Relaxed structures from a DFT study of the gas-phase ligand exchange RhHF5 + SiH4 → RhH2F4 + SiH3F

They can include metastable forms and fragments. Learned potentials proposed many of the starting structures.

An intermediate (5 F, 5 H, 1 Rh and 1 Si atoms, quartet), relaxed in ωB97X-D3(BJ):
12
pbc="F F F"
Rh 1.515 -1.096 0.141
F -0.774 -0.785 -0.317
F 1.54 -2.917 -0.233
F 1.896 -0.72 -1.586
F 1.417 0.744 0.502
F 1.124 -1.444 1.871
H 2.983 -1.158 0.457
Si -1.503 0.691 -0.217
H -0.813 1.583 -1.166
H -1.407 1.129 1.187
H -2.902 0.434 -0.62
H -3.073 3.538 -0.019
